Computed values

evGW@r2SCAN run on Si7Ge9 (P3m1, no. 156), +0.8% uniaxial strain along [0001] finished: computed electronic band gap = 0.66 eV
DFT (PBEsol) run on CsYSe2 (R3m, no. 160) finished: computed electronic band gap = 1.80 eV